Calculated properties

1. orthorhombic NbB4 (space group Immm): HSE06 calculated band gap 0.00 eV
2. tetragonal ordered HfFeIrAl0.5Ga0.5 (space group P-4m2): r²SCAN energy of formation -0.67 eV per atom
3. orthorhombic NiSiS (space group Pca21): MS-B86bl hole mass (harmonic mean over directions) 0.389 m_e
4. cubic MgY (space group Pm-3m), in the MgLa lattice: PBEsol bulk modulus 29 GPa [experiment: unstrained MgY (Pm-3m): bulk modulus 42 GPa (Voigt average from measured stiffnesses)]
5. rhombohedral Co3Ga2In2 (space group R-3m), ε_biax = -0.75% in the (10-10) plane: r²SCAN lattice constant c 19.50 Å, density 8.841 g/cm³, mean distance to the nearest neighbour 2.428 Å, shortest distance from In to its first shell of neighbours 2.543 Å, longest distance from In to its first shell of neighbours 3.202 Å, strain normal to the (10-10) plane 0.699 %
6. rhombohedral Ag8In3Sn (space group R3m): LDA calculated band gap 0.00 eV
7. orthorhombic dipotassium peroxide (space group Cmce), +1.5% strain along [100], no Poisson relaxation: mBJ calculated band gap 5.72 eV
8. AlWN3 (space group Pmc21): PET-MAD-S 1.6 (machine-learned potential) lowest optical phonon at the zone centre (negative if imaginary) 84.52 cm⁻¹